Simulation summary

Os in P63/mmc, hexagonal, shear plane (0001), shear direction [1-100], remaining stresses zero by RPBE (remark: the same calculation in r2SCAN missed its lab check) => theoretical strength in shear τth (first local maximum of the Cauchy stress) 22.2 GPa
TiO2 in I41/amd, tetragonal, anatase, (010)[100] shear, remaining stresses relaxed to zero by HSE06 on r2SCAN geometries (remark: the same calculation in r2SCAN missed its lab check; in r2SCAN an instability sets in before the peak) => ideal shear strength τ_max (estimated at the strain where the r2SCAN stress peaks) 21.2 GPa
Ti2AlN in P63/mmc, hexagonal, MAX phase, shear system (0001)[1-100], all other stress components held at zero by PBEsol (remark: the same calculation in r2SCAN missed its lab check) => theoretical strength in shear τth (first local maximum of the Cauchy stress) 12.0 GPa
CrSi2 in P6222, hexagonal, C40-type structure, fully relaxed shear deformation in the (11-21)[1-100] system by PBEsol (remark: the same calculation in r2SCAN missed its lab check) => theoretical strength in shear τth (first local maximum of the Cauchy stress) 24.4 GPa
InAs in F-43m, cubic, shear plane (111), shear direction [1-10], remaining stresses zero by RPBE (remark: the same calculation in r2SCAN missed its lab check) => theoretical strength in shear τth (first local maximum of the Cauchy stress) 3.89 GPa
Si in Fd-3m, cubic, ordered alloy formed by replacing 1 out of every 16 Si atoms with N, charge-neutral Si15N cell with R3m symmetry, sheared on the (111) plane in the [11-2] direction, remaining stresses relaxed to zero by PBEsol (remark: not checked against measurements; the structure may change to another form before the highest stress; the cell distorts with no load, and only one orientation of that was followed; earlier instabilities weren't tested; the guest probably rearranges at a first, lower peak) => ideal shear strength (a later, higher peak of the true stress) 3.93 GPa
Ag in Fm-3m, cubic, shear plane (111), shear direction [-1-12], remaining stresses zero by r²SCAN (remark: this method missed its lab check; in r2SCAN an instability sets in before the peak) => theoretical strength in shear τth (first local maximum of the Cauchy stress) 4.59 GPa, ideal-strength-to-shear-modulus ratio 0.251
SnO2 in P42/mnm, rutile-type structure, in shear on (001) along [010], other stresses relaxed by HSE06 on r2SCAN geometries (remark: the same calculation in r2SCAN missed its lab check) => ideal shear strength τ_max (estimated at the strain where the r2SCAN stress peaks) 27.8 GPa